Crystal, Case, Theory, Remark, Defect level (-1/-2) above EV of a-Si3N4 [eV]
V_O near the SiO2/Si3N4 interface, "at a depth of 2.7 Å in amorphous SiO2 from interface 1, 2-fold coordinated by Si", TASK, one site in one model; one charge is only metastable; the same calculation in HSE06 missed its lab check, 4.76